Simulation summary

LDA run on TaNbCN (11-20) (P3m1), slab thickness = 4.5 Å (remark: doubtful: it includes the strain energy of another functional's geometry) finished: E_surf = 3.5 J m-2
r2SCAN run on TiNbRu2 (110) (Fm-3m), slab thickness = 4.4 Å finished: E_surf = 2.2 J m-2
LDA run on HfNbC2 (110) (P4/mmm), slab thickness = 9.1 Å (remark: doubtful: it includes the strain energy of another functional's geometry) finished: E_surf = 1.9 J m-2
PBEsol run on NaZnF3 (001) (Pnma), slab thickness = 5.4 Å finished: E_surf = 0.5 J m-2
PBEsol run on theta-TaN (P-6m2), (11-20) surface, 5.8 Å film finished: E_surf = 3.4 J m-2
PBEsol run on FeCoAs2 (010) (Pmn2_1), slab thickness = 10.4 Å (remark: doubtful) finished: E_surf = 2.5 J m-2
revPBE run on Ba2CaOsO6 (Fm-3m), (110) surface, 11.9 Å film (remark: doubtful: it includes the strain energy of another functional's geometry) finished: E_surf = 0.8 J m-2
PBEsol run on α-quartz SiO2 (0001) (P3_221), slab thickness = 7.3 Å finished: E_surf = 2.4 J m-2; vs expt.: SiO2 (quartz, P3121): mean surface energy 0.78 J/m² (powder)
spline MEAM (force field) run on Mo (111), slab thickness = 3.6 Å finished: E_surf = 3.2 J m-2; vs expt.: Mo (bcc, Im-3m): mean surface energy 2.2 J/m²
PBEsol run on WCoAl (0001) (P3_112), slab thickness = 4.3 Å finished: E_surf = 2.2 J m-2
PBE run on NiAuSn8 (C222), (010) surface, 11.6 Å film finished: E_surf = 0.3 J m-2
PBE run on CoCu (10-10) (P-3m1), slab thickness = 6.5 Å finished: E_surf = 1.8 J m-2
MACE-MPA-0 (machine-learned potential) run on Ti2CoCuSb2 (11-20) (R3m), slab thickness = 6.3 Å finished: E_surf = 1.3 J m-2
SevenNet-l3i5+D3(BJ) (machine-learned potential) run on θ-Al2O3 (001) (C2/m), slab thickness = 10.9 Å finished: E_surf = 1.8 J m-2; vs expt.: Al2O3 (phase not stated): mean surface energy 0.905 J/m² (polycrystal)
PET-OMat-S (machine-learned potential) run on La3Sn7 (Cmmm), (100) surface, 9.1 Å film finished: E_surf = 0.7 J m-2
LDA (VWN) run on B1 AlAs (001), slab thickness = 13.1 Å (remark: doubtful: it includes the strain energy of another functional's geometry) finished: E_surf = 0.6 J m-2
PBE run on RbF (001) (Fm-3m), slab thickness = 13.7 Å finished: E_surf = 0.2 J m-2
PBEsol run on NbP (110) (I4_1md), slab thickness = 8.3 Å (remark: doubtful: it includes the strain energy of another functional's geometry) finished: E_surf = 2.5 J m-2
PET-OMat-S (machine-learned potential) run on NbNiSi (110) (F-43m), slab thickness = 8.0 Å finished: E_surf = 1.8 J m-2
MEAM (force field) run on Ni2MnFe (110) (P4/mmm), slab thickness = 5.6 Å finished: E_surf = 1.9 J m-2
PBE run on Sr2CuO4 (001) (I4/mmm), slab thickness = 12.4 Å finished: E_surf = 0.5 J m-2
PBEsol run on β-SbO2 (001), slab thickness = 9.1 Å finished: E_surf = 1.2 J m-2
PBE run on W2MoSi6 (001) (Immm), slab thickness = 19.4 Å finished: E_surf = 2.7 J m-2
LDA run on polar orthorhombic HfO2 (100) (Pca2_1), slab thickness = 10.5 Å (remark: doubtful: it includes the strain energy of another functional's geometry) finished: E_surf = 2.0 J m-2
MACE-MPA-0 (machine-learned potential) run on ordered NiGe0.5Si0.5 (110) (Pmm2), slab thickness = 9.0 Å finished: E_surf = 0.8 J m-2
SevenNet-0 (machine-learned potential) run on orthorhombic CsPbBr3 (010), slab thickness = 9.1 Å finished: E_surf = 0.1 J m-2
PBE+D3 run on GaSb (110), slab thickness = 4.4 Å (remark: doubtful: it includes the strain energy of another functional's geometry) finished: E_surf = 0.5 J m-2
PBE run on AuInSn (11-20) (P3m1), slab thickness = 3.7 Å finished: E_surf = 0.5 J m-2
LDA run on NiCu5 (100) (C2/m), slab thickness = 4.1 Å (remark: doubtful: it includes the strain energy of another functional's geometry) finished: E_surf = 1.9 J m-2
MACE-MPA-0 (machine-learned potential) run on CsRbI2 (R-3m), (11-20) surface, 13.5 Å film finished: E_surf = 0.2 J m-2
LDA run on CoGa3 (100) (P4_2/mnm), slab thickness = 9.4 Å (remark: doubtful: it includes the strain energy of another functional's geometry) finished: E_surf = 1.9 J m-2
r2SCAN run on CaCuP (11-20) (P6_3/mmc), slab thickness = 8.1 Å (remark: doubtful: it includes the strain energy of another functional's geometry) finished: E_surf = 1.2 J m-2